According to DFT-HSE06, model 3 of an O vacancy near the interface of SiO2 on polar 4H-SiC faces (0.6 Å into the amorphous SiO2 from interface 2, the C face, (000-1), of 4H-SiC against SiO2, at a site bonded to 1 C + 1 Si) (remark: one site in one model; this method missed its lab check) has an isotropic C-13 hyperfine coupling of the atom with the largest spin density, charge state +1 of 93.1 MHz.